Computed values

PBEsol+DMFT gives a substitutional iron impurity at the cobalt site (9-fold site) in intermetallic Y6Co2Zn in Immm (1 in every 8 substituted) a largest lasting moment of a d shell in the paramagnet of 0.979 μB and a largest instantaneous moment of a d shell of 1.973 μB. PBEsol+DMFT predicts that intermetallic Mo2Rh3Co3 in P-6m2 has a largest lasting moment of a d shell in the paramagnet of 0.417 μB and a largest instantaneous moment of a d shell of 1.798 μB. PBEsol+DMFT gives HfIrNi in P21/m a largest lasting moment of a d shell in the paramagnet of 0.108 μB, a largest instantaneous moment of a d shell of 1.038 μB and a mass enhancement of the quasiparticles of 1.259. PBEsol+DMFT predicts that NiCl2 in P63mc has a largest lasting moment of a d shell in the paramagnet of 1.870 μB and a largest instantaneous moment of a d shell of 1.905 μB. PBEsol+DMFT gives NiSe2 (nickel diselenide) in P-3m1 a largest lasting moment of a d shell in the paramagnet of 0.077 μB, a largest instantaneous moment of a d shell of 1.082 μB and a mass enhancement of the quasiparticles of 1.149. PBEsol+DMFT gives a (100) slab of lanthanum iron silicide (LaFeSi2) in Cmcm (6.2 Å thick layer) a largest lasting moment of a d shell in the paramagnet of 1.590 μB, a largest instantaneous moment of a d shell of 2.218 μB and a mass enhancement of the quasiparticles of 2.749. PBEsol+DMFT gives a (001) slab of intermetallic CrRu2 in C2/m (12.0 Å thick layer) a largest lasting moment of a d shell in the paramagnet of 1.938 μB, a largest instantaneous moment of a d shell of 2.811 μB and a mass enhancement of the quasiparticles of 2.141. PBEsol+DMFT predicts that palladium platinum germanide (Pd2PtGe2) in Cmc21 has a largest lasting moment of a d shell in the paramagnet of 0.010 μB, a largest instantaneous moment of a d shell of 0.747 μB and a mass enhancement of the quasiparticles of 1.011. PBEsol+DMFT predicts that Ag substituting for Pd in MnPdO4 in P21/c (1 in 6) has a largest lasting moment of a d shell in the paramagnet of 2.909 μB and a largest instantaneous moment of a d shell of 3.120 μB. PBEsol+DMFT gives intermetallic ScTiIrCo in F-43m a largest lasting moment of a d shell in the paramagnet of 0.622 μB and a largest instantaneous moment of a d shell of 1.592 μB. PBEsol+DMFT predicts that niobium selenide (Nb5Se4) in I4/m has a largest lasting moment of a d shell in the paramagnet of 0.103 μB and a largest instantaneous moment of a d shell of 1.707 μB. PBEsol+DMFT predicts that Ti3Mn3SiAs2 in P-62m has a largest lasting moment of a d shell in the paramagnet of 1.471 μB and a largest instantaneous moment of a d shell of 2.446 μB. PBEsol+DMFT predicts that erbium titanium germanide (ErTiGe) in P4/nmm has a largest lasting moment of a d shell in the paramagnet of 0.323 μB, a largest instantaneous moment of a d shell of 1.660 μB and a mass enhancement of the quasiparticles of 1.222. PBEsol+DMFT predicts that MnS (manganese sulfide) in Cmc21 has a largest lasting moment of a d shell in the paramagnet of 4.713 μB and a largest instantaneous moment of a d shell of 4.743 μB. PBEsol+DMFT predicts that Heusler NbCo2Al in Fm-3m has a largest lasting moment of a d shell in the paramagnet of 0.570 μB and a largest instantaneous moment of a d shell of 1.708 μB. PBEsol+DMFT gives D019 Fe3Ge in P63/mmc a largest lasting moment of a d shell in the paramagnet of 1.580 μB and a largest instantaneous moment of a d shell of 2.241 μB. PBEsol+DMFT predicts that H2MnAsO5 in C2/c (remark: not the ground state) has a largest lasting moment of a d shell in the paramagnet of 3.913 μB and a largest instantaneous moment of a d shell of 3.988 μB. PBEsol+DMFT predicts that a (11-20) slab of intermetallic TiIr2RhAl4 in R-3m (6.4 Å thick layer) (remark: not the ground state) has a largest lasting moment of a d shell in the paramagnet of 0.548 μB, a largest instantaneous moment of a d shell of 1.711 μB and a mass enhancement of the quasiparticles of 1.207. PBEsol+DMFT gives a (11-20) slab of Cr2AlC (chromium aluminum carbide) in R-3m (5.6 Å thick layer) a largest lasting moment of a d shell in the paramagnet of 3.248 μB and a largest instantaneous moment of a d shell of 3.532 μB. PBEsol+DMFT predicts that neutral interstitial oxygen in stannite Cu2MnGeSe4 (32-atom supercell) has a largest lasting moment of a d shell in the paramagnet of 4.551 μB and a largest instantaneous moment of a d shell of 4.592 μB. PBEsol+DMFT predicts that a substitutional manganese impurity at the iron site in intermetallic FeCo7 in Fm-3m (1 in every 4 substituted) has a largest lasting moment of a d shell in the paramagnet of 2.300 μB and a largest instantaneous moment of a d shell of 2.912 μB. PBEsol+DMFT gives VS2 in P42/mnm a largest lasting moment of a d shell in the paramagnet of 0.456 μB, a largest instantaneous moment of a d shell of 1.854 μB and a mass enhancement of the quasiparticles of 1.410. PBEsol+DMFT gives intermetallic NbNi4Ag in F-43m a largest lasting moment of a d shell in the paramagnet of 0.089 μB, a largest instantaneous moment of a d shell of 1.771 μB and a mass enhancement of the quasiparticles of 1.490. PBEsol+DMFT gives a (100) slab of scandium manganese gallium carbide (Sc2Mn2Ga2C) in C2/m (4.3 Å thick layer) a largest lasting moment of a d shell in the paramagnet of 3.782 μB and a largest instantaneous moment of a d shell of 3.889 μB.